{"formula": "sapphire (aluminum(III) oxide)", "case": "Ru interstitial defect, charge +3, spin 1/2, about C1 symmetry, nucleus: Ru with 6 O at 1.93 to 2.07 Å and 1 Al at 2.26 Å, part of the defect and with the most spin", "xc": "DD-PBE0 on HSE06 geometries", "remark": "not checked against measurements", "¹⁰¹Ru quadrupole coupling constant CQ [MHz]": -189}